First-principles data

## Ta-Nb-W compound Ta4NbW in #123
MACE-MPA-0 (machine-learned potential) results
cell volume per atom: 17.9 Å³/atom

## Cs2LaBiSe4 in P2/m
TM results
cell volume per atom: 34.5 Å³/atom